DFT results

r²SCAN predicts that HgNb$_{3}$ (space group Pm-3n, No. 223) has a calculated energy band gap of 0.00 eV. AM05+SOC predicts that SnCu$_{2}$ (space group Fd-3m, No. 227) has a calculated energy band gap of 0.00 eV.